* unsupported 8-cation-layer (101) slab cleaved from ferroelectric o-ZrO2 (Pca21), polar axis c, with 1 × (O added as a peroxide) on each face per 37 Å² cell: LDA on r2SCAN+rVV10 geometries (remark: not checked against measurements) energy of the uncleaved crystal above the bulk monoclinic phase (space group P21/c) 40.1 meV per cation
* vacuum-separated Hf0.5Zr0.5O2 (112) slab containing 8 cation planes and constructed from the tetragonal structure (space group P42/nmc), indexed on a 3.6 × 3.6 × 5.2 Å cell, Hf and Zr in alternate planes, with 1 NH3 taken up on each face per 37 Å² cell: LDA on r2SCAN+rVV10 geometries (remark: not checked against measurements) energy of the uncleaved crystal above the bulk monoclinic phase (space group P21/c) 84.7 meV per cation